According to r²SCAN, In₆NiCo (P4/mmm, #123) (remark: doubtful) has a formation energy of 0.07 eV per atom.
According to HSE, Rb2AgBiF6 (Fm-3m) has a formation energy of -2.34 eV per atom.
At the GGA-PBEsol level, Ti2Nb2CrN5 (R3m) shows a formation energy of -1.34 eV per atom.
At the rMS-RPBEl level, CuNa₂SbS₄ (I4̄2m, #121) (remark: doubtful: it includes the strain energy of another functional's geometry) shows a formation energy of -0.48 eV per atom.
According to r²SCAN, La4CoPdSn8 (Cm) has a formation energy of -0.71 eV per atom.
At the r²SCAN level, Zn₃CuPt₄ (I4/mmm, #139) shows a formation energy of -0.53 eV per atom.
According to HSE, GeSe (P63mc) (remark: doubtful: it includes the strain energy of another functional's geometry) has a formation energy of -0.04 eV per atom. Experiment gives GeSe (Pnma) a formation enthalpy of -50.3 kJ/mol (298.15 K).
According to SevenNet-0 (machine-learned potential), KH₃Cu₂S₂O₁₀ (C2/m, #12) has a formation energy of -1.25 eV per atom.